Calculated properties

Y5RhAu4 in #123, neutral vacancy on the Y sublattice (site 2 of 3), 40-atom supercell, referenced to the pure elements / DFT (PBEsol) (remark: doubtful) / defect formation energy: 2.42 eV
SnWMoS6, neutral vacancy on the S sublattice (next to 1 Sn and 2 W) in a sheet, 27-atom supercell, referenced to the pure elements / vdW-DF2 (remark: doubtful: it includes the strain energy of another functional's geometry) / defect formation energy: 2.50 eV
Ta2NbVO10 in #38, neutral vacancy on the O sublattice (site 1 of 6), 28-atom supercell, referenced to the pure elements / DFT (PBEsol) / defect formation energy: 4.43 eV
Hg2Zn5Te7 in #160, neutral Te interstitial, 42-atom supercell, referenced to the pure elements / DFT (PBEsol) / defect formation energy: 1.94 eV
Li2HgHF6 in #12, neutral Li interstitial, 30-atom supercell, referenced to the pure elements / r²SCAN+SOC (remark: doubtful: it includes the strain energy of another functional's geometry) / defect formation energy: -4.91 eV
ordered Ni2Ge0.5Si0.5 in #99, neutral vacancy on the Ni sublattice (5-fold site), 24-atom supercell, referenced to the pure elements / optB88-vdW (remark: doubtful: it includes the strain energy of another functional's geometry) / defect formation energy: 0.80 eV
Sr2ZnAsBi in Cmc21, neutral Bi vacancy, 30-atom cell, from the pure elements / PET-OMAD-S (machine-learned potential) / defect formation energy: 2.40 eV
WMo3Se2Te6 in Cm, neutral Se-on-Te antisite (site 4 of 6), 24-atom cell, from the pure elements / rVV10 / defect formation energy: -0.58 eV
CaZrCu2 in P4/mmm, neutral Cu-on-Zr antisite, 32-atom cell, from the pure elements / r²SCAN+SOC (remark: doubtful: it includes the strain energy of another functional's geometry) / defect formation energy: 1.04 eV
B6P2AsSb3 in #156, neutral P on the As site, 48-atom supercell, referenced to the pure elements / DFT (r2SCAN) / defect formation energy: -0.44 eV
antiperovskite Na3TeH, neutral vacancy on the Te sublattice, 40-atom supercell, referenced to the pure elements / DFT (PBEsol) / defect formation energy: 3.89 eV
In5Ga2As3Sb4 in #8, neutral vacancy on the As sublattice (next to 4 In), 42-atom supercell, referenced to the pure elements / r²SCAN+D3(BJ)-ATM (remark: doubtful) / defect formation energy: 2.45 eV
La2Pt3NiGa4 in #115, neutral Ni on the Pt site (4-fold site), 30-atom supercell, referenced to the pure elements / N12 (remark: doubtful: it includes the strain energy of another functional's geometry) / defect formation energy: 0.82 eV
La2PdCuGe2 in #187, neutral vacancy on the Cu sublattice, 24-atom supercell, referenced to the pure elements / r²SCAN+SOC / defect formation energy: 1.02 eV
Y6ZnSe5 in #12, neutral vacancy on the Se sublattice (site 3 of 3), 36-atom supercell, referenced to the pure elements / DFT-LDA (remark: doubtful: it includes the strain energy of another functional's geometry) / defect formation energy: 4.66 eV
ordered AlP0.25As0.75 in #160, neutral vacancy on the Al sublattice (site 1 of 4), 32-atom supercell, referenced to the pure elements / DFT-LDA (remark: doubtful: it includes the strain energy of another functional's geometry) / defect formation energy: 4.71 eV
Mg3Ga2SnO8 in #8, neutral Sn interstitial, 28-atom supercell, referenced to the pure elements / DFT-LDA (remark: doubtful: it includes the strain energy of another functional's geometry) / defect formation energy: 6.87 eV
Ti2CSi MAX phase, neutral C on the Si site, 32-atom supercell, referenced to the pure elements / DFT (PBEsol) / defect formation energy: 3.22 eV
BaPtAuAs2 in #129, neutral interstitial N atom, 30-atom supercell, referenced to the pure elements / SOGGA (remark: doubtful: it includes the strain energy of another functional's geometry) / defect formation energy: 1.72 eV
Sc6GeSe2S3 in #12, neutral vacancy on the Se sublattice, 36-atom supercell, referenced to the pure elements / hybrid DFT (HSE06) (remark: doubtful: it includes the strain energy of another functional's geometry) / defect formation energy: 3.89 eV
Pd2Te3 in #148, neutral interstitial N atom, Pd-rich case, periodic cell with 40 atoms / DFT (r2SCAN) (remark: doubtful) / defect formation energy: 2.72 eV
NbMnCoGa in #216, neutral vacancy on the Co sublattice, 32-atom supercell, referenced to the pure elements / SevenNet-l3i5 (machine-learned potential) / defect formation energy: 0.72 eV
VHf4TaC6 in P1, neutral Hf vacancy (site 2 of 4), 36-atom cell, from the pure elements / DFT (PBEsol) / defect formation energy: 7.60 eV
ordered In0.75Al0.25Sb in #38, neutral vacancy on the In sublattice (site 2 of 2), 32-atom supercell, referenced to the pure elements / DFT-LDA (remark: doubtful: it includes the strain energy of another functional's geometry) / defect formation energy: 2.67 eV
RbZn4As3 in #123, neutral vacancy on the Rb sublattice, 32-atom supercell, referenced to the pure elements / DFT (PBEsol) / defect formation energy: 2.01 eV
Sb2STe2 in Cm, neutral S vacancy (6-fold site), 30-atom cell, from the pure elements / r²SCAN+D3(BJ) (remark: doubtful) / defect formation energy: 1.67 eV
NbMo7 in #166, neutral vacancy on the Nb sublattice, Mo-rich case, periodic cell with 32 atoms / hybrid DFT (HSE06) (remark: doubtful: it includes the strain energy of another functional's geometry) / defect formation energy: 3.93 eV
TlCuF3 in #140, neutral vacancy on the Tl sublattice, 30-atom supercell, referenced to the pure elements / DFT (PBEsol) / defect formation energy: 2.34 eV
Ta3W3Mo in #160, neutral vacancy on the Mo sublattice, 28-atom supercell, referenced to the pure elements / DFT (PBEsol) / defect formation energy: 4.91 eV
ordered Ge0.125Si0.875 in #13, neutral Ge interstitial, Si-rich case, periodic cell with 32 atoms / PET-MAD-S 1.6 (machine-learned potential) / defect formation energy: 4.38 eV
Ca5AuZn4 in P4/mmm, neutral Zn vacancy (site 1 of 2), 40-atom cell, from the pure elements / DFT (r2SCAN) / defect formation energy: 0.75 eV
La2AlSi2 in #127, neutral vacancy on the La sublattice, 30-atom supercell, referenced to the pure elements / DFT (r2SCAN) / defect formation energy: 3.35 eV